## Mg2GaHg5Te8 [P1], closely spaced dopants
HSE06 results
remark: doubtful
net spin magnetisation per cell: 0.000 μ_B

## La3TiPd12 [P4/mmm], point defect Hf_La (site 1 of 2), 1 out of 6
PBEsol results
energy of substitution: -0.48 eV

## Cu3SbS4 [Pmn21], Ge substituting for Sb, 1 in 4
PET-MAD-S 1.6 (machine-learned potential) results
energy of substitution: -0.99 eV

## CaZnAsCl [R-3m]
rVV10 results
directionally averaged hole effective mass (harmonic mean): 0.284 m_e
G_VRH: 20.87 GPa
E_Hill: 52.43 GPa
elastic stiffness c11: 88.88 GPa
elastic stiffness c12: 29.15 GPa

## ordered Sn0.2Si0.8 [Cm], neutral point defect Sn_Si (site 4 of 5), calculated in a cell of 30 atoms
HISS results
theoretical largest energy gap near the Fermi level: 0.828 eV
theoretical electronic gap between occupied and empty levels: 0.828 eV

## CaSc2Cu9 [C2/m], neutral point defect Vac_Sc, calculated in a cell of 36 atoms
r2SCAN results
remark: doubtful: the k-mesh, or the interpolation on it, may be too coarse
DOS near EF (about ±0.4 eV): 0.543 states/eV per atom

## tetragonal perovskite lead titanate, point defect Hf_Pb, 1 out of 8
r2SCAN results
energy of substitution: -2.58 eV

## Ir4Rh [R-3m]
PBEsol results
DOS near EF (about ±0.2 eV): 0.980 states/eV per atom

## Ba3SrCa2Mg2 [Immm]
r2SCAN results
DOS near EF (about ±0.4 eV): 1.122 states/eV per atom
formation energy referenced to the Immm phases of Ba3Sr3Mg2 and Ba3Ca3Mg2: -0.685 meV per atom

## Sr5Cu2O8 [I4/mmm], neutral point defect N_i, supercell size: 45 atoms, reference: pure elements
HSE06 results
remark: doubtful: it includes the strain energy of another functional's geometry
formation enthalpy: 2.22 eV

## ScAl2N3 [Cm], Mg substituting for Sc (site 2 of 2), 1 in 6
SevenNet-0 (machine-learned potential) results
energy of substitution: 2.29 eV

## TbIr2Si2 [I4/mmm], (100) surface, 8.1 Å film
HSE06 results
DOS near EF (about ±0.2 eV): 0.405 states/eV per atom
near-EF spin polarization: 8.20 %
maximum local spin moment: 6.115 μ_B

## ordered Pb4SnSe3Te0.5S1.5 [Pm]
PET-OMAD-S (machine-learned potential) results
S-wave velocity of the polycrystalline material: 1.707 km/s
θD from the mean sound velocity: 187.6 K

## Hg2Zn4S5Se [P3m1], point defect Ga_Hg (site 1 of 2), 1 out of 6
LDA results
remark: doubtful: it includes the strain energy of another functional's geometry
energy of substitution: -0.12 eV

## WRh [P4/mmm]
r2SCAN results
average volume per atom: 14.7 Å3/atom

## Ti2ZnGe3, (110) surface slab, ~8 Å thick, indexed on the ordered crystal's axes, outermost Ti replaced by Mn
HSE06 results
total magnetic moment per atom: 0.38 μB per atom